## one HF molecule on free-standing graphene with a trivacancy
RPBE-D3(0) on r2SCAN+rVV10 geometries results
remark: r2SCAN+rVV10 missed its lab check on the few such cases measured; bonds of the sheet break open; one such state, which may not be the lowest
energy relative to the free gas (dissociated and chemisorbed): -1.40 eV

## one H2S molecule on a suspended 1H-MoS2 monolayer with a nanopore of one ring, three Mo and three S columns missing
HSE06-D3(BJ) on r2SCAN+rVV10 geometries results
remark: r2SCAN+rVV10 missed its lab check on the few such cases measured; the empty sheet may be in a higher spin state; one such state, which may not be the lowest
energy relative to the free gas (dissociated and chemisorbed): -3.55 eV

## one H2O molecule on free-standing monolayer h-BN with a triangular 16-atom hole (ten B and six N) whose 12 rim atoms are replaced by O, relaxed defect not equivalent on both faces, the upper face chosen by convention
RPBE-D3(0) on r2SCAN+rVV10 geometries results
remark: r2SCAN+rVV10 missed its lab check on the few such cases measured; partly strain, at r2SCAN+rVV10's lattice constant; only a gas that has settled in a well meets a barrier
energy relative to the free gas (at the transition state for passing through): -0.275 eV